Computed values

orthorhombic intermetallic Hf5Ga6 in Cmmm, orthorhombic
functional: r2SCAN
average Hf Bader charge: 1.38 e
average Ga Bader charge: -1.15 e